Calculated properties

| Crystal | Symmetry | Method | Magnetic moment [μB/atom] |
|---|---|---|---|
| Zr5Al3N | P63/mcm | r2SCAN | 0.00 |
| Ga1 Ir1 Ti6 | Pm-3, No. 200 | PBEsol | 0.00 |
| Ba2 Co1 O7 Si2 | P-42_1m, No. 113 | r2SCAN | 0.00 |
| Cd1 Mg2 O3 | P-3m1, No. 164 | HSE06 | 0.00 |